{"compound": "NHNH* → 2 NH* on Ir(111)", "method": "r2SCAN+rVV10//rev-vdW-DF2", "remark": "the same calculation in rev-vdW-DF2 missed its lab check", "activation barrier from the adsorbed reactant [eV]": 1.09, "energy of the transition state relative to the gas-phase reactant [eV]": -1.31}
{"compound": "sinoite (Si2N2O)", "system": "substitutional Mn impurity at the Si site, energetically preferred configuration in each charge state", "method": "DFT-HSE06", "remark": "the supercell may bias an open shell's anisotropy; not checked against measurements", "change in formation energy at a hydrostatic volume change of -1.5% (charge -1, Fermi level at the valence band top) [meV]": 133, "change in formation energy at a hydrostatic volume change of +1.5% (charge -1, Fermi level at the valence band top) [meV]": -138, "change in formation energy at -2% biaxial strain in the (001) plane (charge -1, Fermi level at the valence band top) [meV]": 344, "change in formation energy at +2% biaxial strain in the (001) plane (charge -1, Fermi level at the valence band top) [meV]": -410, "change in formation energy at -1% strain under uniaxial stress along [100] (charge -1, Fermi level at the valence band top) [meV]": 75, "change in formation energy at +1% strain under uniaxial stress along [100] (charge -1, Fermi level at the valence band top) [meV]": -90}
{"compound": "GaAl7N8", "space_group": "Cm", "system": "Na on Al's site, an ordered alloy, on the 2a site with 4 N neighbours at a mean 1.90 Å", "method": "r2SCAN with HSE06 band edges", "remark": "a further charge may be stable", "highest stable charge [e]": 0.00}
{"compound": "hexagonal La2O3", "space_group": "P-3m1", "system": "interstitial H (H_i) diffusion, path: the lowest for long-range travel within one plane, charge -1", "method": "DFT-PBEsol", "remark": "not checked against measurements", "migration barrier [eV]": 1.38, "migration volume (positive if pressure raises the barrier) [Å³]": 11.6, "slope of the migration barrier with tensile biaxial strain in the (001) plane [meV/%]": 70, "slope of the migration barrier with tensile strain under uniaxial stress along [100] (minimum over orientations) [meV/%]": -76, "slope of the migration barrier with tensile strain under uniaxial stress along [100] (maximum over orientations) [meV/%]": 59}